Calculated properties

crystal; space group; functional; enthalpy of formation [eV per atom]
SbNbO₄; #52; PBEsol; -2.17